First-principles data

Within r2SCAN meta-GGA, SrAg10Al2 (space group Fmmm) is found to have a magnitude of the Al quadrupole coupling constant of 2.44 MHz and a highest Al NQR frequency of 0.732 MHz.
Within r2SCAN meta-GGA, La2Rh3Cu (space group R-3m) is found to have an unscreened plasma frequency of 3.64 eV, a vF,rms of 4.15 ×10⁵ m/s, a ρλ of 16.3 ×10⁻¹⁶ Ω m², an ωp,min of 3.63 eV, a largest principal plasma frequency of 3.64 eV and a ρλ product along the best axis of 16.1 ×10⁻¹⁶ Ω m².
Within r2SCAN meta-GGA, ScPt7Ge2 (space group I4/mmm) is found to have an atomic volume of 16.2 Å³/atom.
Na3SrEu2Bi3 (space group Amm2) was studied in r2SCAN+rVV10, where its formation energy equals -0.88 eV per atom.
Within HSE06 hybrid DFT, KLiPbF4 (space group P21/m) is found to have a calculated smallest direct band-gap energy Eg,dir of 5.75 eV, a calculated energy gap including spin-orbit interaction of 5.35 eV and a calculated smallest same-k valence-to-conduction gap with SOC of 5.37 eV.
NaPb2BiSe4 (space group P2/m) was studied in r2SCAN+rVV10, where its energy above hull (E_hull) equals 31 meV per atom, its cohesive energy per atom equals 3.32 eV per atom, its volumetric mass density equals 7.30 g/cc and its DFT+SOC formation energy equals -0.651 eV per atom.
Within r2SCAN meta-GGA, TiCoAs (space group Pnma) is found to have a modulus of rigidity (G) of 103 GPa, a Young's modulus (Y) of 263 GPa, a Poisson ratio of 0.27, a volumetric mass density of 7.57 g/cc, an incompressibility K of 194 GPa and an elastic anisotropy index Aᵁ of 0.09.
Within r2SCAN meta-GGA, Y3Ni2Ga7 (space group Cmmm) is found to have a gallium 4p occupation number per atom of 2.2 and a band center ε_4p − EF of occupied Ga states of -2.89 eV.
LiUSnS4 (space group Imma) was studied in r2SCAN+rVV10, where its magnetization M equals 0.24 μ_B/atom.
Within HSE06 hybrid DFT, FrMgAlF6 (space group Imma) is found to have a calculated smallest direct band-gap energy Eg,dir of 9.12 eV, a calculated energy gap including spin-orbit interaction of 8.81 eV and a calculated smallest same-k valence-to-conduction gap with SOC of 8.81 eV.
ZrTiNb (space group C2/m) was studied in r2SCAN meta-GGA, where its magnitude of the Ti quadrupole coupling constant equals 12.8 MHz, its highest Ti NQR frequency equals 2.74 MHz, its EFG Vzz (Nb) equals 7.01 ×10²¹ V/m², its EFG asymmetry parameter η at the Nb site equals 0.16, its magnitude of the Nb quadrupole coupling constant equals 54.2 MHz and its highest Nb NQR frequency equals 9.02 MHz.
Within r2SCAN+rVV10, Cr2Se2IBr (space group Pmm2) is found to have a magnitude of the Br quadrupole coupling constant of 156 MHz and a highest Br NQR frequency of 79.0 MHz.
LiCdPS4 (space group I-4) was studied in r2SCAN shifted to the HSE06 gap, where its static index of refraction (electronic only) equals 2.12, its ε_inf equals 4.49, its refractive index at 589 nm equals 2.19, its optical birefringence (λ → ∞) equals 0.070, its 589 nm birefringence equals 0.072 and its Abbe number Vd equals 21.
Within r2SCAN meta-GGA, LaNi2GaGe (space group P4/nmm) is found to have a reflectivity (450 nm) of 41 %, a reflectivity (550 nm) of 50 %, a reflectivity (633 nm) of 56 % and a reflectivity (650 nm) of 57 %.
TiNiAl2 (space group P4/mmm) was studied in r2SCAN meta-GGA, where its spectral width of the indefinite-permittivity range equals 0.00 eV and its interband ε2 averaged over 800–2500 nm equals 41.
GdPt3 (space group Pm-3m) was studied in r2SCAN meta-GGA, where its EFG Vzz (Gd) equals 0.00 ×10²¹ V/m².
CsIn2PuCl6 (space group P1) was studied in r2SCAN+rVV10, where its formation energy equals -1.84 eV per atom.
NaUSb2S6 (space group R3) was studied in r2SCAN+rVV10, where its calculated smallest direct band-gap energy Eg,dir equals 1.41 eV and its calculated energy gap including spin-orbit interaction equals 1.11 eV.
Nb3Co3Ir2 (space group Pmmm) was studied in r2SCAN meta-GGA, where its unscreened plasma frequency equals 3.18 eV, its vF,rms equals 2.82 ×10⁵ m/s, its ρλ equals 16.3 ×10⁻¹⁶ Ω m², its ωp,min equals 2.30 eV, its largest principal plasma frequency equals 3.77 eV and its ρλ product along the best axis equals 12.0 ×10⁻¹⁶ Ω m².
Ba5Sb2OS (space group P4/mmm) was studied in r2SCAN+rVV10, where its mean Ba Bader volume equals 29.4 Å^3, its mean Sb Bader volume equals 57.1 Å^3, its mean O Bader volume equals 16.3 Å^3 and its mean S Bader volume equals 47.4 Å^3.
TeSe2 (space group R-3m) was studied in r2SCAN+rVV10, where its atomic volume equals 30.6 Å³/atom.
Within r2SCAN meta-GGA, V2Ru2Ge (space group R-3m) is found to have a small-sphere absorption in water over the 400–700 nm range of 6.4 μm²/μm³ and a small-sphere absorption in water over the 700–1350 nm range of 3.6 μm²/μm³.
AuCl (space group P4_2/ncm) was studied in r2SCAN+rVV10, where its energy offset between the first and second valence bands equals 0.00 eV.
Within r2SCAN meta-GGA, Y2Ni2In (space group P4/mbm) is found to have a reflectivity (450 nm) of 54 %, a reflectivity (550 nm) of 55 %, a reflectivity (633 nm) of 58 % and a reflectivity (650 nm) of 58 %.
SrSe2 (space group Pnma) was studied in r2SCAN+rVV10, where its mean Sr Bader volume equals 18.4 Å^3 and its mean Se Bader volume equals 29.8 Å^3.
Within r2SCAN meta-GGA, K2AgCr2O8·2H2O (space group P-1) is found to have an electron effective mass along an axis tilted 23 degrees from [10−1] of 30 m0.
AgNbWO6 (space group P-31c) was studied in HSE06 hybrid DFT, where its calculated smallest direct band-gap energy Eg,dir equals 3.02 eV, its calculated energy gap including spin-orbit interaction equals 2.76 eV and its calculated smallest same-k valence-to-conduction gap with SOC equals 2.96 eV.
Within HSE06 hybrid DFT, CoOs(NH3)6(SCN)6 (space group P-1) is found to have a largest absolute integrated magnetization in any Os atomic sphere of 0.58 μ_B.
Within r2SCAN meta-GGA, Ti8CO3 (space group C2/m) is found to have an unscreened intraband plasma energy of 2.80 eV, a minimum unscreened plasma energy over polarizations of 2.38 eV, a lowest plasmon energy of 17.66 eV, a solar absorptance αs (opaque) of 47 %, a daylight transmission at 10 nm thickness of 26 % and a spectral width of the indefinite-permittivity range of 0.00 eV.
BaTb2S4 (space group Pnma) was studied in r2SCAN+rVV10 shifted to the HSE06 gap, where its refractive index na at 589 nm equals 2.44, its b-axis refractive index at 589 nm equals 2.50 and its index of refraction for c-polarized light (589 nm) equals 2.48.
NbNi2P2 (space group P-3m1) was studied in r2SCAN meta-GGA, where its mean Nb Bader volume equals 13.2 Å^3, its mean Ni Bader volume equals 11.1 Å^3 and its mean P Bader volume equals 15.9 Å^3.
Within r2SCAN meta-GGA, Ag2CoSn3Se8 (space group R-3m) is found to have an EFG Vzz (Ag) of 4.16 ×10²¹ V/m², an EFG asymmetry parameter η at the Ag site of 0.00, an EFG Vzz (Co) of -0.63 ×10²¹ V/m², an EFG asymmetry parameter η at the Co site of 0.00, a magnitude of the Co quadrupole coupling constant of 6.36 MHz and a highest Co NQR frequency of 1.36 MHz.